Computed values

| Crystal | Space group | Case | Method | Remark | Highest optical phonon frequency at Γ [cm-1] |
|---|---|---|---|---|---|
| NaGaSnO4 | I-4 | - | MACE-MPA-0 (machine-learned potential) | without LO-TO splitting | 698 |
| Zr2SSe3 | Pm | - | r2SCAN+D3(BJ) | without LO-TO splitting | 306 |
| Mg₂ZnI₆ | C2/m, no. 12 | constrained to the Mg₂CdI₆ lattice | rVV10 | without LO-TO splitting | 227 |
| KVCl₃ | P6₃/mmc, no. 194 | - | DFT (PBEsol) | not the ground state; without LO-TO splitting | 341 |
| Mg₆SO₃Se₂ | P1, no. 1 | - | DFT (PBEsol) | without LO-TO splitting | 546 |
| α-PbBiVO₅ | - | at p = 7.5 GPa | DFT (r2SCAN) | without LO-TO splitting | 877 |
| ordered Mg₀.₂Zn₀.₈Se | I-4m2, no. 119 | - | r2SCAN+D4 | without LO-TO splitting | 343 |
| In3Ga5Se5S3 | P3m1 | - | MACE-MPA-0+D3(BJ) (machine-learned potential) | without LO-TO splitting | 313 |
| Ag₂ZnGeTe₄ | I-42m, no. 121 | - | DFT (PBEsol) | without LO-TO splitting | 216 |
| In7P2As5 | R3m | - | PET-OMAD-S (machine-learned potential) | without LO-TO splitting | 315 |
| zirconium ditelluride | Fd-3m, no. 227 | constrained to the TiTe₂ lattice | DFT (r2SCAN) | without LO-TO splitting | 230 |
| MgZn₅S₂Se₄ | Cm, no. 8 | uniaxial [001] strain of -1.5% | DFT (PBEsol) | without LO-TO splitting | 352 |
| Mg₂InHf₃Ir₆ | Immm, no. 71 | - | PET-OMat-S (machine-learned potential) | without LO-TO splitting | 306 |
| ordered FrMnBr₀.₅Cl₂.₅ | Amm2, no. 38 | uniaxial [100] strain of +0.8% | hybrid DFT (HSE06) | not the ground state; without LO-TO splitting | 264 |
| ordered CdS₀.₅Se₀.₂₅Te₀.₂₅ | R3m, no. 160 | - | DFT (PBEsol) | without LO-TO splitting | 285 |
| ordered HgS₀.₂₅Se₀.₅Te₀.₂₅ | Pmm2, no. 25 | constrained to the Cd₄SSe₂Te lattice | DFT (PBEsol) | without LO-TO splitting | 231 |